Computed values

| Compound | Symmetry | Case | Theory | Remark | Result |
|---|---|---|---|---|---|
| MgGaInO₄ | R3m | - | DFT (PBEsol) | without LO-TO splitting | maximum zone-center phonon frequency (no LO-TO splitting) 646 cm^-1 |
| AlTe | Fm3̄m | - | HSE06 hybrid DFT | - | calculated VBM–CBM gap 0.00 eV |
| CMn₂ | C2/m | parallel (FM) spin order | r2SCAN meta-GGA | - | magnetic moment 1.68 Bohr magnetons per atom |
| Mg2CdZnO4 | P3m1 | +1.2% biaxial strain in the (0001) plane | vdW-DF-cx | doubtful: the differences between the cells may be largely numerical noise or rounding | effective mass of electrons 0.24 m0 |
| NiNb | P4/mmm | at the lattice parameters of NbPd | LAK | - | N(E) within ~0.2 eV of E_F 0.875 states/eV per atom; Fermi velocity averaged over the Fermi surface 4.627 10⁵ m/s; spin polarization P close to the Fermi level -7.93 %; largest on-site spin moment 0.588 Bohr magnetons |
| C₂H₈NO₂P | P2₁/c | - | r2SCAN+D3(BJ) | - | hole effective mass (harmonic mean over directions) 2.004 m0 |
| TiP₂O₆F₂ | P3̄ | - | r2SCAN+D3(BJ) | - | average volume per atom 12.7 Å³/atom |
| CO2 | Pa-3 | - | rVV10 | - | formation energy per atom -1.45 eV per atom |
| TaAuCl₆ | R3̄ | - | DFT (PBEsol) | - | average volume per atom 23.6 Å³/atom |
| YBa₂SrTe₄ | P2/m | - | r2SCAN meta-GGA | - | average volume per atom 37.8 Å³/atom |
| Ga3AlBSb5 | R3m | +3% biaxial strain in the (0001) plane | PET-OMat-S (machine-learned potential) | - | average volume per atom 29.0 Å³/atom |
| Al3NAs2 | P-3m1 | - | r2SCAN meta-GGA | - | theoretical density 4.650 g/cm³; mean distance to the closest neighbouring atom 2.398 angstrom; a-axis length 3.390 angstrom; cell length c 8.785 angstrom; average distance from the N site to its 6 nearest neighbors 2.261 angstrom |